Simulation summary

When the reaction Cu(hfac)2(g) + H2(g) → Cu(s) + 2 Hhfac(g) (Hhfac: hexafluoroacetylacetone (enol), hfac: hexafluoroacetylacetonate) is calculated with optB88-vdW//rev-vdW-DF2 (remark: this method missed its lab check, putting depositions too far uphill), the electronic reaction energy is -0.86 eV, the reaction free energy with each gas at 1 bar (200 °C) is -0.99 eV, the reaction free energy with each gas at 1 bar (300 °C) is -1.04 eV and the reaction free energy with each gas at 1 bar (400 °C) is -1.09 eV. When the aqueous cleavage of the B-O bond of BF2-OSi(OH)3 (a cluster model of borosilicate glass) by OH⁻ with N(CH3)4⁺ (associative mechanism, 3 additional explicit waters, preformed etchant complex at 1 mol/L) is calculated with ωB97M-V/SMD//B3LYP-D4 (remark: this method missed its lab check; the change with temperature is unreliable), the Gibbs energy barrier at 80 °C (largest rise from the reactants or any minimum reached first) is 103.4 kJ/mol and the log10 of the Eyring rate per bond in s⁻¹ (80 °C, 1 mol/L of preassociated etchant) is -2.4. When Al(CH3)F2 at Al-terminated ZrAl3(110) (D0₂₃ phase) is calculated with rev-vdW-DF2 (remark: this method missed its lab check), the adsorption energy (negative if bound) is -1.99 eV and the formation energy (against Al(s), CH4(g), HF(g) and H2(g)) is -4.05 eV. We ran PBEsol on HSE06 geometries on the point defect Mo_Al in alpha-Al2O3 (charge -1, spin 1, about C3 symmetry, nucleus: Al with 6 O at 1.85 to 2.00 Å, 3.57 Å from the atom with the most spin, mean of 3 alike) and found that its quadrupole coupling eQVzz/h of ²⁷Al is -5.52 MHz and its net spin on the atom (in its Voronoi cell) is 0.004 electrons. When the reaction MoH2Cp2* → MoH2(cyclo[CCHCHCHCH])(Cp)* + H* on Mo(321) precovered with 1.8 (Cp) per nm² (lateral cell area: 1.67 nm²) is calculated with harmonic transition-state theory on RPBE//rev-vdW-DF2 (remark: any barrier to entering the layer is left out; may be too fast, as any rise to the separated fragments isn't counted), the log10 of the reaction probability per collision from the gas (300 °C, if the layer doesn't block it) is -8.2. When Zn-doped tetragonal (P42/nmc) Hf0.5Zr0.5O2 with Zn on 3.12% of cation sites and compensating vacancies on 1.56% of O sites (epitaxially strained to the (001) plane of the polar phase at 0% biaxial strain, in its own lowest-energy orientation, single Zr16Hf15ZnO63 SQS) is calculated with HSE06 on r2SCAN+rVV10 geometries (remark: not checked against measurements), the highest filled level relative to the polar Pca21 film's (aligned at the anions) is -0.18 eV and the lowest empty level relative to the polar Pca21 film's (aligned at the anions) is 0.34 eV. When a Zn atom (neighbours O at 1.89, 1.91 and 2.05 Å; H at 1.82 Å; nearest metal Zn at 3.17 Å; 1.82 Å from the defect) at an O vacancy with one H 2.7 Å away (charge 0; as H on metal; the missing O was bonded to 1 In, 1 Ga and 1 Zn; the metals nearest to the vacant site are In at 2.0 Å, Zn at 2.1 Å, Zn at 2.3 Å, Zn at 3.1 Å and In at 3.2 Å) in amorphous InGaZnO4 is calculated with HSE06 on r2SCAN geometries (remark: a learned potential made the glass; the structure isn't a minimum in HSE06; it may ionize in a larger cell; this form is never the stable one in HSE06), the net s spin on the atom (in its PAW sphere) is 0.003 electrons, the net p spin on the atom (in its PAW sphere) is 0.010 electrons and the net d spin on the atom (in its PAW sphere) is 0.003 electrons. When the reaction Pt(CH3)3Cp(g) + CH3CH(CH3)OH(g) → Pt(s) + CH3C(CH3)O(g) + 4 C2H2(g) + 4 H2(g) is calculated with ωB97M-V with measured sublimation enthalpies (remark: this method missed its lab check), the reaction enthalpy at 298 K is 7.75 eV. When H interstitial at the Lomer dislocation in C in Fd-3m (Burgers vector 1/2⟨110⟩, line along ⟨110⟩, glide plane (001), core structure: 5/7 ring, one defect per 10.1 Å of line) is calculated with r²SCAN (remark: this method missed its lab check in Si; the crystal between the cell's cores is strongly sheared), the binding energy to the dislocation (positive if they attract, Fermi level 0.05 eV above the valence band) is 3.22 eV and the binding energy to the dislocation (positive if they attract, Fermi level 3.5 eV above the valence band) is 4.84 eV. When the 108 O atoms in a-InGaO (In:Ga = 1:2) (non-defective cell, melt-quench realization 5) is calculated with r²SCAN (remark: such values missed their lab check; a learned potential made the glass), the mean size of the quadrupole coupling C_Q of ¹⁷O (over all) is 4.40 MHz, the mean size of the quadrupole coupling C_Q of ¹⁷O (over the 82 bonded to 3 metals) is 4.91 MHz and the mean size of the quadrupole coupling C_Q of ¹⁷O (over the 25 bonded to 4 metals) is 2.66 MHz. When Al on Si's site next to N on O's site in Si2N2O in Cmc21 (charge 0, spin 1, about C1 symmetry, nucleus: N with 3 Si at 1.70 to 1.74 Å, 2.73 Å from the atom with the most spin) is calculated with HSE06, the net p spin on the atom (in its PAW sphere) is 0.047 electrons. We ran DD-PBE0 on HSE06 geometries on the point defect K_Ga in hexagonal GaN (charge +1, spin 3/2, about Cs symmetry, nucleus: Ga with 4 N at 1.95 Å, 2.79 Å from the atom with the most spin) (remark: a state with opposed spins is lower; the ground state is unsure) and found that its quadrupole coupling eQVzz/h of ⁶⁹Ga is -1.11 MHz and its net spin on the atom (in its Voronoi cell) is -0.003 electrons. When O3/β-Si3N4(10-10) (clean surface) (molecularly adsorbed at 0.76 per nm²) is calculated with r2SCAN+rVV10 (remark: a bond of the surface opens), the deformation energy of the surface is 1.88 eV, the deformation energy of the adsorbate is 1.62 eV, the interaction energy of the deformed adsorbate and surface is -10.14 eV, the nonlocal dispersion term of the adsorption energy is -0.13 eV, the zero-point energy change on adsorption is 0.07 eV and the highest harmonic wavenumber of the adsorbate is 894 cm-1. We ran HSE06 on oxygen-vacancy–nitrogen complex near the interface of an amorphous SiO2 film on amorphous InGaZnO4 (6.3 angstroms inside the InGaZnO4 (amorphous) from interface 2) (remark: one site in one model; the glass itself may hold the carrier; includes a wider rearrangement of the stack; this method missed its lab check) and found that its transition level above valence band of amorphous InGaZnO4 (+2/-1) is 2.29 eV. When gaseous YCl3(py) (name: trichloro(pyridine)yttrium) is calculated with binary-encounter-Bethe (BEB) theory on Hartree-Fock orbitals with an ωB97M-V threshold (remark: not checked against measurements), the total electron-impact ionization cross section at 100 eV is 23.5 Å², the total electron-impact ionization cross section at 200 eV is 18.6 Å², the total electron-impact ionization cross section at 500 eV is 10.8 Å² and the total electron-impact ionization cross section at 1000 eV is 6.56 Å². When Cl on O's site in a stack of amorphous Ta2O5 between TiN(001) electrodes with 5.2 more O per nm² (distance to the outermost electrode plane 2.2 Å, interface 1, neighbours: 1 Ta, 1 Ti, sheet density 8.6×10¹³ cm⁻²) is calculated with PBEsol (remark: one site in one model; only its sign was checked against measurements), the shift of the electron barrier (positive if the effective work function rises) is -0.05 eV.